When tetragonal ScPd₅Sn [P4/mmm, no. 123] is calculated with r2SCAN, the small-sphere absorption in water over the 400–700 nm range is 12 μm²/μm³ and the small-sphere absorption in water over the 700–1350 nm range is 3.3 μm²/μm³.

We ran r2SCAN on orthorhombic Sr₂Mg₅Ag₄ [Immm, no. 71] and found that its average Bader volume per Sr atom is 20.8 Å3, its average Bader volume per Mg atom is 14.7 Å3 and its average Bader volume per Ag atom is 37.8 Å3.

When tetragonal Ca₂Ni₄SnGe₃ [P4̄m2, no. 115] is calculated with r2SCAN, the average Bader volume per Ca atom is 13.2 Å3, the average Bader volume per Ni atom is 15.8 Å3, the average Bader volume per Sn atom is 20.9 Å3 and the average Bader volume per Ge atom is 19.6 Å3.

When rhombohedral Sr₄Th₃PuN₈ [R3̄m, no. 166] is calculated with r2SCAN, the Pu 5f electron count per atom (filled states) is 4.9, the centre of gravity of the occupied Pu 5f states with respect to the top of the valence band is -1.35 eV, the N 2p electron count per atom (filled states) is 4.2 and the centre of gravity of the occupied N 2p states with respect to the top of the valence band is -1.92 eV.

When Ti6CoIn2 [P-62m] is calculated with r2SCAN, the formation energy per atom is -0.2 eV/atom.

We ran r2SCAN+rVV10 on CoNbTe2 [P3m1] and found that its Co–Nb nearest-neighbor distance is 2.45 Å and its Co–Te nearest-neighbor distance is 2.51 Å.

When Hf5Sn4 [P63/mcm] is calculated with r2SCAN, the wavelength of the reflectance dip is 480 nm and the reflectivity at the bottom of the spectral dip is 45 %.

We ran r2SCAN on orthorhombic La₂Si₄CN₆ [Pnma, no. 62] and found that its electron band mass is 1.40 mₑ.